Computed values

rhombohedral Co$_{2}$Ni$_{2}$Cu$_{3}$ (R3m) by PET-OMat-S (machine-learned potential) -> Voigt–Reuss–Hill shear modulus 73.79 GPa, E$_{VRH}$ 193.9 GPa, elastic stiffness coefficient c$_{11}$ 305.2 GPa, elastic stiffness coefficient c$_{12}$ 123.0 GPa, elastic stiffness coefficient c$_{13}$ 98.56 GPa, elastic stiffness coefficient c$_{33}$ 311.6 GPa
tetragonal RbK2NbO4 (I-42m, no. 121) by PBEsol -> Voigt–Reuss–Hill shear modulus 8.92 GPa, E$_{VRH}$ 24.41 GPa, elastic stiffness coefficient c$_{11}$ 52.36 GPa, elastic stiffness coefficient c$_{12}$ 25.35 GPa, elastic stiffness coefficient c$_{13}$ 29.27 GPa
Zr2Ru3In (P4/mmm), neutral Zr vacancy, 24-atom cell, from the pure elements by r²SCAN+D3(BJ)-ATM -> energy of formation 5.76 eV
EuFe2P2 (I4/mmm), (101) surface, 7.1 Å film by PBEsol -> surface formation energy 2.02 J m-2
tetragonal LiSn$_{7}$Se$_{8}$ (I4/mmm), two widely spaced dopants by PBEsol (remark: doubtful: the k-mesh, or the interpolation on it, may be too coarse) -> pair interaction energy (negative = attractive) 0.136 eV
tetragonal MnFePt$_{3}$Ni$_{3}$ (P$\bar{4}$m2), Cr atom occupying a Mn lattice site, substitution level 1/4 by SevenNet-l3i5 (machine-learned potential) -> substitutional energy 0.54 eV
W4GeSi7 (P4mm) by PBEsol -> DOS within ~0.4 eV of E$_{F}$ 0.147 states/eV per atom
rhombohedral Ti$_{2}$GaC (R$\bar{3}$m) by PBEsol -> DOS within ~0.4 eV of E$_{F}$ 0.404 states/eV per atom
cubic VPdNi$_{4}$ (F$\bar{4}$3m), neutral missing vanadium atom, simulation box of 24 atoms by PBEsol -> DOS within ~0.4 eV of E$_{F}$ 1.334 states/eV per atom
tetragonal Mg$_{5}$IrPd$_{4}$ (P4/mmm), (101) surface, d$_{slab}$ = 9.3 Å by PBEsol -> surface formation energy 1.80 J m-2
trigonal Ta$_{4}$Al$_{2}$CN (P$\bar{3}$m1), (11$\bar{2}$0) surface, d$_{slab}$ = 6.0 Å by r²SCAN+SOC -> electron work function 3.79 eV
ScAu (Pm-3m), (110) surface, 19.0 Å film by HSE06 -> electron work function 3.72 eV
triclinic In$_{6}$AlAs$_{5}$Sb$_{2}$ (P1) by r²SCAN -> calculated electronic gap between occupied and empty levels 0.117 eV
ZnHfN2 (R-3m), (11-20) surface, 13.2 Å film by PET-OMat-S (machine-learned potential) -> surface formation energy 1.22 J m-2
tetragonal ordered Cs$_{2}$Ba$_{0.5}$Sr$_{0.5}$CdAs$_{2}$ (I$\bar{4}$2m) by PBEsol -> Voigt–Reuss–Hill shear modulus 10.32 GPa, E$_{VRH}$ 26.76 GPa, largest normal-mode wavenumber at the simulation cell's Brillouin-zone center 185.1 cm⁻¹, Cs$_{2}$SrCdAs$_{2}$–Cs$_{2}$BaCdAs$_{2}$ mixing energy (P$\bar{4}$m2 endmembers as reference) 1.444 meV per atom, Poisson's ratio (Hill) 0.297, polycrystalline longitudinal sound velocity 2.672 km/s
monoclinic ordered Ga$_{0.75}$Al$_{0.25}$P$_{0.75}$As$_{0.25}$ (Pm) by PET-OMAD-S (machine-learned potential) -> incompressibility 75 GPa
inverse spinel magnesium orthotitanate (Imma), N atom occupying an O lattice site (next to 3 Mg and 1 Ti), substitution level 1/16 by MACE-MPA-0 (machine-learned potential) -> substitutional energy 5.03 eV
orthorhombic Y$_{4}$PdS$_{2}$ (Cmcm), neutral missing Pd atom, simulation box of 28 atoms by PBEsol (remark: doubtful: it relaxed to a cell whose proportions differ from the given one's by over 8%) -> DOS within ~0.4 eV of E$_{F}$ 0.741 states/eV per atom
rhombohedral Zr$_{2}$ZnN (R$\bar{3}$m), (11$\bar{2}$0) surface, d$_{slab}$ = 8.1 Å by HISS+SOC (remark: doubtful: it includes the strain energy of another functional's geometry) -> surface formation energy 2.06 J m-2
tetragonal ScFe$_{4}$Al$_{8}$ (I4/mmm), neutral missing Al atom (14-fold site), pure-element reservoirs, 26-atom supercell by HSE06 (remark: doubtful: it includes the strain energy of another functional's geometry) -> energy of formation 2.05 eV
tetragonal Al$_{2}$SiS (I$\bar{4}$2d), Zn atom occupying an Al lattice site, substitution level 1/32 by r²SCAN+rVV10 -> net spin magnetisation per cell 1 μB, maximum atom-resolved spin moment 0.137 μB
tetragonal Ba$_{3}$Ge$_{2}$Te$_{6}$ (I4/mmm), neutral Ba self-interstitial, pure-element reservoirs, 33-atom supercell by r²SCAN -> energy of formation -2.35 eV
monoclinic In$_{6}$GaTe$_{4}$Se$_{3}$ (Cm), neutral missing In atom (site 3 of 6), pure-element reservoirs, 42-atom supercell by HSE06 (remark: doubtful: it includes the strain energy of another functional's geometry) -> energy of formation 0.13 eV
monoclinic ordered Sr$_{0.5}$Ca$_{0.5}$Ru$_{2}$Ga$_{5}$ (C2/m) by LDA (VWN) -> DOS within ~0.4 eV of E$_{F}$ 0.504 states/eV per atom
trigonal CdHgZnTe$_{3}$ (P3m1), (11$\bar{2}$0) surface, d$_{slab}$ = 9.0 Å by r²SCAN -> electron affinity 3.87 eV
monoclinic NaO$_{2}$Cl (C2/c), Br atom occupying a Cl lattice site, substitution level 1/6 by r²SCAN+D3(BJ) -> substitutional energy 0.13 eV
tetragonal BaAgGa$_{3}$ (I4mm), (100) surface, d$_{slab}$ = 4.5 Å by HSE06 (remark: doubtful: it includes the strain energy of another functional's geometry) -> surface formation energy 0.76 J m-2
monoclinic NiPdIr4Si4 (C2/m, no. 12) by BEEF-vdW -> enthalpy of formation -0.52 eV/atom
monoclinic Fe$_{3}$Pt$_{5}$ (C2/c) by r²SCAN+rVV10 -> DOS within ~0.4 eV of E$_{F}$ 0.570 states/eV per atom, DOS spin polarization near E$_{F}$ -45.43 %, maximum atom-resolved spin moment 3.412 μB
monoclinic Sc$_{3}$Pd$_{2}$Ge$_{4}$ (C2/m), Al atom occupying a Ge lattice site (9-fold site), substitution level 1/12 by SevenNet-l3i5 (machine-learned potential) -> substitutional energy 0.26 eV
orthorhombic SrPdNiGa$_{5}$ (Imm2) by PET-OMat-S (machine-learned potential) -> volume 18.6 A^3/atom
tetragonal ordered W$_{0.625}$Mo$_{0.375}$ (P4/mmm), (110) surface, d$_{slab}$ = 11.1 Å by WC -> electron work function 4.40 eV